According to DFT (r2SCAN), fluorcaphite (SrCa4(PO4)3F) has a formation energy of -3.25 eV per atom.
According to r2SCAN+U, Cu3Mn3O8 (P4_32_12, #96) has a largest atomic moment of 2.83 μB, a magnetisation of 0.65 T and a lead of parallel spins over the best other order of -23 meV per magnetic atom.